DFT results

An O atom (in Cl2H2MoO2; bonded to H and Mo; one of 2 alike) of the adsorbed product of the step O-MoCl3(OH)* + H2O → O-MoCl2(OH)2* + HCl (earlier: MoCl5 binds at O-H and loses Cl as HCl, then H2O replaces the grafted group's Cl with OH, releasing HCl) on low-cristobalite SiO$_{2}$ (101) facet terminated by single silanols at 4.9/nm² (surface coverage 0.61 nm⁻²) was studied in r²SCAN ΔSCF on r²SCAN+rVV10 geometries (remark: its lab check passed, but had no case like this; the product may have lower forms), where its core-level O 1s binding energy (from the vacuum level of the adsorbate-free surface, calibrated to one measured line) equals 537.72 eV, its core-level O 1s binding-energy shift (relative to the substrate's own line) equals -0.26 eV, its initial-state part of the O 1s shift (relative to the substrate's own line) equals 0.63 eV and its final-state (screening) part of the O 1s shift (relative to the substrate's own line) equals -0.89 eV.
Within HSE06 on r²SCAN geometries, an O atom (bonded to 1 In, 1 Ga and 1 Zn; 2.11 Å from the defect) at interstitial H (charge +1; as a hydroxyl; nearest metals Ga at 2.4 Å, Zn at 2.4 Å, Zn at 2.6 Å, Zn at 2.9 Å and Zn at 3.2 Å) in amorphous InGaZnO4 (cooled at 270 K/ps) (remark: such values missed their lab check; a learned potential made the glass) is found to have a quadrupole coupling C_Q of ¹⁷O of -4.01 MHz.